PBEsol predicts that Al6N3P2As (Pmm2) (at 16 GPa) has a mean density of states in a window of roughly ±0.4 eV centred on E_F of 0.149 states/eV per atom.
r²SCAN gives Sr2IrInO6 (C2/m) a mean density of states in a window of roughly ±0.2 eV centred on E_F of 0.416 states/eV per atom, a DOS spin polarization near E_F of -99.66 % and a maximum spin magnetic moment on a single atom of 1.158 μB.